O vacancy near the interface in ZrO2/SiO2/Si(001), 0.1 Å into the amorphous SiO2 from interface 3, the second interface of SiO2 with ZrO2, at a site bonded to 3 Zr
functional: r²SCAN
remark: one site in one model; shallow levels aren't counted
stable charge with the Fermi level at the VBM of Si: 1 e
stable charge with the Fermi level at the CBM of Si: 0.00 e

interstitial H near the interface of HfSiO4 on Si(001), 0.2 Å into the amorphous HfSiO4 from interface 2, the lower (001) face of Si against HfSiO4, bonded to 2 Si at charge +1, bonded to 1 Si at charge -1
functional: HSE
remark: one site in one model; shallow levels aren't counted
stable charge with the Fermi level at the VBM of Si: 1 e
stable charge with the Fermi level at the CBM of Si: -1 e

a Si dangling bond (backed by two Si and one O) with added S near the interface of HfO2 on Si(001), 0.5 Å into the Si from interface 1, the upper (001) face of Si against HfO2
functional: TASK
remark: one site in one model; shallow levels aren't counted; a lower structure may be missing; the passivant also bonds to other atoms; the defect moves or rebonds away from this site
stable charge with the Fermi level at the VBM of Si: 1 e
stable charge with the Fermi level at the CBM of Si: -1 e

near-interface Si vacancy in SiO2/Si(111), 4.0 Å into the Si from interface 1, at a site bonded to 4 Si
functional: r²SCAN
remark: one site in one model; shallow levels aren't counted; a nearby site is lower; a lower state of another sort isn't counted
stable charge with the Fermi level at the VBM of Si: 0.00 e
stable charge with the Fermi level at the CBM of Si: -1 e